Simulation summary

Calculations on the Ti–Rb pair (neutral atoms, isolated) (pair potential normalized to the Coulomb repulsion of the bare nuclei, lowest electronic state obtained) with scalar-relativistic r2SCAN (remark: not checked against measurements) yield a screening function (0.6 Å apart) of 0.0416, a screening function (0.7 Å apart) of 0.0300, a screening function (0.8 Å apart) of 0.0216 and a screening function (0.9 Å apart) of 0.0155.
With scalar-relativistic r2SCAN, we obtain for the B–Ag pair (neutral atoms, isolated) (pair potential normalized to the Coulomb repulsion of the bare nuclei, lowest electronic state obtained) (remark: not checked against measurements) a screening function (0.125 Å apart) of 0.396, a screening function (0.15 Å apart) of 0.345, a screening function (0.2 Å apart) of 0.272, a screening function (0.25 Å apart) of 0.216, a screening function (0.3 Å apart) of 0.170 and a screening function (0.35 Å apart) of 0.135.
With scalar-relativistic r2SCAN, we obtain for the Na–Al pair (neutral atoms, isolated) (pair potential normalized to the Coulomb repulsion of the bare nuclei, lowest electronic state obtained) (remark: not checked against measurements) a screening function (2.4 Å apart) of -0.000257 and a screening function (2.6 Å apart) of -0.000690.
With scalar-relativistic r2SCAN, we obtain for the Cu–Y pair (neutral atoms, isolated) (pair potential normalized to the Coulomb repulsion of the bare nuclei, lowest electronic state obtained) (remark: not checked against measurements) a screening function (1.2 Å apart) of 0.00326, a screening function (1.3 Å apart) of 0.00219, a screening function (1.4 Å apart) of 0.00146, a screening function (1.5 Å apart) of 0.000950, a screening function (1.6 Å apart) of 0.000602 and a screening function (1.8 Å apart) of 0.000181.